First-principles data

| Compound | Space group | Case | Functional | D(E) averaged from about 0.4 eV below to about 0.4 eV above EF [states/eV per atom] |
|---|---|---|---|---|
| TaNb2W2Mo | Amm2 | neutral Mo vacancy, 24-atom cell | r2SCAN | 0.789 |